DFT results

Task: estimate the rev-vdW-DF2//r²SCAN+rVV10 result for SiH2 adsorbed on α-cristobalite SiO2(101) with 4.9 × 10¹⁴ single silanols per cm² (coverage 0.61 per nm², reacted: SiOH3 (with OH from the surface, on Si)) (remark: the same calculation in r2SCAN+rVV10 missed its lab check; other products may be lower).
Answer: adsorption energy of the reacted state relative to the gas-phase molecule (negative if exothermic) -2.39 eV

Q: What does HSE06 (partly with r²SCAN force constants) + T-matrix and Boltzmann transport give for a substitutional F atom (F_C) in C (space group Fd-3m) (q = +2, 1 unpaired spin, defect density 1e20 cm⁻³, RTA at 300 K without phonon-carrier scattering) (remark: the same calculation in r2SCAN missed its lab check on dopants that give free carriers; leaves out scattering by the defect's spin or reorientation; from a small supercell, whose images affect the defect strongly)?
A: The vibrational frequency below which modes carry 50% of the phonon heat flux is 4.8 THz and the phonon mean free path (MFP) at which cumulative κ reaches 50% of the total is 2300 nm.

Q: What does DD-PBE0 on HSE06 geometries give for an O monovacancy paired with F on the O site (V_O–F_O) in monoclinic ZrO2 (space group P21/c) (charge 0, spin 1/2, on the O site with 4 Zr at a mean 2.21 Å and the O site with 3 Zr at a mean 2.09 Å, about C1 symmetry, nucleus: O with 4 Zr at 2.13 to 2.31 Å, 3.95 Å from the atom with the most spin)?
A: The ¹⁷O Fermi contact term is -3.22 MHz, the ¹⁷O dipolar hyperfine coupling T (A∥ = a_iso + 2T) is -3.00 MHz, the ¹⁷O NQCC is -1.27 MHz and the N↑ − N↓ in the atom's Voronoi cell is 0.038 electrons.

Task: estimate the RPBE on r²SCAN+rVV10 geometries result for one Cr atom on free-standing pristine monolayer 1H-MoTe2 (remark: not checked against measurements; the top is a crossing of two electronic states; assumes that the spin changes freely).
Answer: energy barrier for passing through the monolayer from its lowest-energy site 2.70 eV

Task: estimate the DFT-PBEsol result for polar o-ZrO2 co-doped on the cation sublattice with Sc (3.12%) and V (3.12%) (stress-free, Zr30ScVO64 SQS supercell, one configuration).
Answer: mean strain-clamped static permittivity, electronic plus ionic 29.6, ε_aa(0) at fixed strain, a being the long axis 26.5, κ along b (static, fixed strain) 31.3 and low-frequency dielectric constant along [001], the polar axis, at constant strain 31.2

Q: What does transition-state theory on rev-vdW-DF2//r²SCAN+rVV10 give for the reaction Hf(NMe2)4 → C8H23HfN4* + H* (by C-H scission; Hf(NMe2)4 = tetrakis(dimethylamido)hafnium) at a full inhibitor layer of 1-hexyne (bound by BuCCH → C6H9* + ½ H2; 5.4 per nm²), less one molecule per cell, on bare W(110) (1.48 nm² cell, gas at 10 Pa) (remark: not checked against measurements; a product has no bond to the surface, and might desorb; with estimated vibrations)?
A: The lg(k_rev/s⁻¹), T = 250 °C is 3.8.

Q: What does HSE06 on r²SCAN geometries give for a Zn atom (neighbours O at 1.88, 1.95, 2.05 and 2.12 Å; nearest metal In at 2.96 Å; 2.42 Å from the defect) at an O vacancy (charge +1; the missing O was bonded to 2 In and 2 Zn; nearest metals In at 1.9 Å, In at 2.2 Å, Zn at 2.4 Å, Zn at 3.1 Å and Zn at 3.6 Å) in amorphous InGaZnO4 of low density (5.53 g/cm³) (remark: not checked against measurements; a learned potential made the glass; the isotropic part lacks core polarization; this form is never the stable one in HSE06)?
A: The isotropic HFCC of ⁶⁷Zn is 29.1 MHz, the principal ⁶⁷Zn hyperfine coupling constant of smallest magnitude is 26.8 MHz, the principal ⁶⁷Zn hyperfine coupling constant of intermediate magnitude is 27.8 MHz and the ⁶⁷Zn hyperfine coupling A_zz (largest-magnitude principal value) is 32.7 MHz.

Q: What does CCSD(T)//ωB97X-D3(BJ) give for the gas-phase dissociative ionization e⁻ + CFCl2I → CFCl2 + I⁺ + 2 e⁻?
A: The thermodynamic threshold (T = 0 K) is 12.11 eV.

Q: What does rev-vdW-DF2//r²SCAN+rVV10 give for the reaction H* + H* → H2(g) (recombinative desorption) at two neighbouring top atoms (Ga-H and Ga-H) on GaN(0001) with adsorbed H (θ_H = 0.75 ML, cell area 1.05 nm²) (remark: not checked against measurements)?
A: The reaction energy to the separated products is 2.22 eV, the pre-desorption reaction energy (to adsorbed products) is 2.08 eV and the ΔE_des of the gaseous product is 0.13 eV.

Q: What does DFT-r2SCAN give for Cr on Ru's site at the coherent twin boundary on (111) in Ru (space group Fm-3m)?
A: The Bader charge on Cr at the site closest to the fault plane is 0.86 e, the distance between chromium and its closest atom, for Cr on the site nearest the fault plane is 2.636 Å, the Bader charge on Cr in the bulk-like region far from the fault is 0.87 e, the shortest interatomic distance to Cr at a site far from the fault is 2.681 Å and the defect relaxation volume away from the fault, in the bulk-like region is -0.4 Å^3.

Q: What does ωB97X-D3(BJ) give for gaseous Zn(nPr)⁻ (singlet, anion of: propylzinc)?
A: The Hirshfeld atomic charge of Zn is -0.44 e and the Hirshfeld charge on the propyl ligand is -0.56 e.

Q: What does r²SCAN+rVV10 give for rock-salt-structured MgO with Mg-site Be substitution (2 in 16 f.u.) (one quasi-random cell, (111) film clamped to the lattice of NbN, space group P1, pseudocubic axes a ≤ b ≤ c) (remark: not checked against measurements; includes local shifts around the defects)?
A: The average a-axis polar displacement of magnesium atoms is 0.026 Å, the average polar displacement of Mg along b is 0.033 Å, the average polar shift of Mg in the c direction is 0.034 Å and the polarization P from ionic displacements and formal charges is 22.6 μC cm⁻².

Task: estimate the harmonic transition-state theory on optB88-vdW//rev-vdW-DF2 result for the reaction cyclo[C(CH)CCHCHCH]* → cyclo[CCCHCHCH]* + CH* on Al/Sc-terminated Al3Sc(111) (remark: the same calculation in rev-vdW-DF2 missed its lab check on barriers).
Answer: log10 k_fwd (s⁻¹) at 200 °C 1.3, log10 k_fwd (s⁻¹) at 300 °C 3.3, log10 k_fwd (s⁻¹) at 400 °C 4.7 and log10 of the reverse rate coefficient in s⁻¹ per surface site at 300 °C, for unit coverages of the reacting species 3.6

Task: estimate the PBE0-D3(BJ)/SMD//B3LYP-D4 result for the aqueous oxidation of the Ge-Si bond of Ge(SiH3)(OH)2-SiH3 (a cluster model of SiGe) by H2O2 (3 further explicit waters, etchant at 1 mol/L, multistep oxidation) (remark: this method missed its lab check; ωB97M-V's barriers for Ge and SiGe are far above those from measured etch rates).
Answer: overall free-energy barrier ΔG‡ (25 °C, largest climb from the reactants or any earlier minimum) 79.8 kJ mol⁻¹ and base-10 logarithm of the per-bond Eyring rate in s⁻¹ at 25 °C and an etchant concentration of 1 mol L⁻¹ -1.2

Q: What does transition-state theory on HSE06-D3(BJ)//r²SCAN+rVV10 (no better than guessing on published processes) give for the initial uptake of bis(ethylcyclopentadienyl)ruthenium after the inhibitor (dimethylamino)trimethylsilane (100 Pa; a full layer wherever it stays) on amorphous WO3 with 4.1 OH per nm² (a model of tungsten's native oxide) versus methylated amorphous SiO2 (a model of SiOCH), with 2.8 Si-CH3 and 1.4 OH per nm² (precursor partial pressure 10 Pa) (remark: r2SCAN+rVV10 missed its lab check on sticking probabilities; first steps on ideal surfaces, not a film's selectivity; one patch of a glass that a learned potential made; the slab may have a lower form; this approach missed its lab check on selectivity; uptake on oxidised W is rough)?
A: The log10 of the uptake rate on oxidised W over that on SiOCH at 150 °C is -15.5, the log10 of the uptake rate on oxidised W over that on SiOCH at 250 °C is -13.4 and the log10 of the uptake rate on oxidised W over that on SiOCH at 350 °C is -11.5.

Task: estimate the DFT-PBEsol result for w-AlN:B with B at 16.7% of cation sites, located in every other (0001) cation plane (Al40B8N48 supercell, cell shape and volume relaxed to zero stress) (remark: the same calculation in r2SCAN+rVV10 missed its lab check).
Answer: high-frequency dielectric constant perpendicular to the c axis 4.73 and ε_∞ parallel to c 4.88

Task: estimate the r²SCAN+rVV10//rev-vdW-DF2 result for the reaction MoF5* + Al* → MoF4* + AlF* on Mo(110) (remark: this method puts whole depositions too far uphill).
Answer: ΔE_rxn (species adsorbed separately) -1.22 eV

Task: estimate the scalar-relativistic r²SCAN result for an isolated neutral Cr–Au atom pair (lowest state found, E_int/V_nn, with V_nn the nuclear repulsion energy) (remark: not checked against measurements).
Answer: screening function of the repulsive pair potential at 2.2 Å -0.000155

Task: estimate the DFT-r2SCAN result for interstitial N in CaSi (space group Cmcm).
Answer: point-defect relaxation volume from a 192-site supercell calculation 8.2 Å^3, d_min(defect–Si) 1.70 Å and Q_Bader(N), defect atom -2.11 e

Task: estimate the PBE0-D3(BJ)//ωB97X-D3(BJ) result for the reaction Mo(SiH3)F5(g) + e⁻ → Mo(SiH3)F4⁺(g, rearranged) + F⁻(g) + e⁻ (remark: not checked against measurements).
Answer: thermodynamic threshold (T = 0 K) 7.75 eV

Task: estimate the r²SCAN+rVV10 result for the reaction MoO2Cl2 → MoO2Cl* + Cl* at a full inhibitor layer of ethanol (bound by EtOH → C2H5O* + ½ H2; 4.2 per nm²) on pristine Pt(111) (1.67 nm² supercell) (remark: the inhibitors move aside, over an unknown barrier; the reference layer relaxed to a lower form).
Answer: length of the reacting Mo–Cl bond in the transition-state structure 3.17 Å, length of the reacting Mo–Pt bond in the transition-state structure 2.58 Å and length of the reacting Cl–Pt bond in the transition-state structure 2.71 Å

Q: What does transition-state theory on optB88-vdW//r²SCAN+rVV10 give for the reaction Ru(EtCp)(dmpd) → Ru(EtCp)* + dmpd* (Ru(EtCp)(dmpd) = (2,4-dimethylpentadienyl)(ethylcyclopentadienyl)ruthenium) at a full inhibitor layer of 3-hexyne (bound by hexyne → C6H9* + ½ H2; 2.8 per nm²) on bare TiN(100) (1.78 nm² cell, gas at 10 Pa) (remark: not checked against measurements; from a constrained structure, not a true saddle; the final products' energy is unknown; with estimated vibrations)?
A: The log10 of the site-normalized net reaction rate in s⁻¹ at 150 °C, with competing channels neglected is -53.4, the log10 of the site-normalized net reaction rate in s⁻¹ at 250 °C, with competing channels neglected is -43.5 and the log10 of the site-normalized net reaction rate in s⁻¹ at 350 °C, with competing channels neglected is -36.7.

Task: estimate the r²SCAN+rVV10 result for anatase TiO2 with 1 C for Ti in 8 formula units (stress-free) (remark: this method missed its lab check; these methods wrongly put other TiO2 phases below rutile).
Answer: ΔE_tot w.r.t. the rutile-type phase 66.8 meV per formula unit

Task: estimate the DFT-r2SCAN result for Se on Ir's site at the top of the slip by 1/6[11-2] on (111) in Ir (space group Fm-3m) (remark: not checked against measurements).
Answer: E_seg at the site nearest the fault plane, negative for binding -0.557 eV and Δγ per 1% of sites (dilute random solution estimate) -38.9 mJ/m²

Task: estimate the HSE06 + Boltzmann transport with a constant mean free path result for SrAu2Ga2 (space group P4/nmm) (r2SCAN structure) (remark: the same calculation in r2SCAN missed its lab check; the mean Hall coefficient's sign depends on the scattering that is assumed; so anisotropic that a polycrystal's value can lie far from the mean).
Answer: ordinary Hall coefficient R_0 at 295 K in a weak field parallel to a (negative for electron-like carriers) 0.429 ×10⁻¹⁰ m³/C, ordinary weak-field Hall coefficient at 295 K with the field along the c axis (negative for electron-like carriers) 0.197 ×10⁻¹⁰ m³/C and ordinary ⟨R_H⟩ (295 K, B → 0, orientation average) 0.352 ×10⁻¹⁰ m³/C

Task: estimate the RPBE-D3//r²SCAN+rVV10 result for Si2Cl6/Ge(100)-(2×1)-Cl (one Cl bonded to each dimer atom) (0.78 intact molecules per nm²) (remark: not checked against measurements).
Answer: adsorption energy E_ads (negative = exothermic) -0.32 eV

Task: estimate the HSE06 on r²SCAN geometries result for an extra Ru atom in porous organosilicate glass (SiCOH) with two methyl groups to three Si (charge state +2, E_F at midgap, averaged over the lowest-energy site of each cell) (remark: not checked against measurements; the glass is a bond-switching model).
Answer: formation energy with μ_Ru set to the energy of an isolated Ru atom 0.65 eV

Q: What does rev-vdW-DF2 give for the reaction SiCl2I* → SiClI* + Cl* on Si-terminated MnP-type RhSi(011) (axes b < a < c) (remark: this method missed its lab check; the saddle has no imaginary mode on a rigid slab)?
A: The energy barrier for the surface reaction from the adsorbed initial state is 0.02 eV.

Task: estimate the ωB97M-V/SMD//B3LYP-D4 result for hydrolysis of the Si–N bond in the silicon nitride cluster model Si(NH2)(OH)2-NHSiH3 by water in aqueous solution (pure water, 3 explicit water molecules added, via the associative pathway) (remark: this method missed its lab check).
Answer: E_el(reactant complex) − E_el(separated reactants) -34.8 kJ mol⁻¹, electronic energy of the first transition state (Si–O bond formation with 2 hydrogen transfers) with respect to the isolated reactants 13.3 kJ mol⁻¹, electronic energy of INT1 (adduct) relative to the isolated reactants -71.0 kJ mol⁻¹, electronic energy change from the isolated reactants to transition state 2 (hydrogen transfer) -27.2 kJ mol⁻¹, E_elec rel. to isolated reactants (2nd intermediate, adduct) -34.2 kJ mol⁻¹ and third-step (H transfer) transition-state electronic energy relative to the reactants at infinite separation -28.0 kJ mol⁻¹

Q: What does RPBE//rev-vdW-DF2 give for the reaction TiBr4* + SiH3* → TiBr3* + SiH3Br* on Si-terminated TiSi(210) (axes b < c < a) (remark: this method puts whole depositions too far uphill)?
A: The ΔE_rxn (species adsorbed separately) is -0.29 eV.

Task: estimate the rev-vdW-DF2//r²SCAN+rVV10 result for the reaction HfCl4 → HfCl3* + Cl* at a full inhibitor layer of (dimethylamino)trimethylsilane (bound by SiMe3(NMe2) → SiC3H9* + C2H6N*; 0.8 per nm²) on bare amorphous HfO2 surface (1.19 nm² supercell) (remark: not checked against measurements; one patch of a glass that a learned potential made).
Answer: reaction energy from the separated reactants to the adsorbed products -2.84 eV

Q: What does r²SCAN+rVV10 on rescaled rev-vdW-DF2 geometries give for N migration (inward) at Al3Ta(110) (Al termination) (θ_N = 1.4 atoms/nm², lowest surface minimum → lowest subsurface minimum ≤ 2.15 Å deep) (remark: not checked against measurements; a lower route may have been missed)?
A: The overall energy barrier without zero-point correction is 1.94 eV.